DFT results

Crystal; Space group; Case; Functional; Result
SnTiS₄; -; two-dimensional (2D) nanosheet, +3% uniaxial strain along a shortest lattice vector; GGA-PBE; transverse strain in the plane -0.823 %
tetragonal PbCa₃F₈; P4/mmm, no. 123; +5.4% shear strain between [110] and [001]; r2SCAN meta-GGA; "hole mass (harmonic mean over directions) 3.120 m_e; energy relative to the unstrained cell 4.074 meV/atom; shear stress 1.689 GPa"
tetragonal NbTaTl₂O₆; P4/mmm, no. 123; +2% uniaxial strain along [110]; r2SCAN meta-GGA; theoretical smallest direct gap 0.234 eV
rhombohedral Li₂Na₂OS; R3̄m, no. 166; -; MACE-MPA-0 (machine-learned potential); lowest optical phonon at the zone centre (negative if imaginary) -211.6 cm⁻¹